DFT results

Pd15Ni2Sr7(0001) surface (P-3m1) | GGA-PBEsol | γ_surf: 1.11 J/m2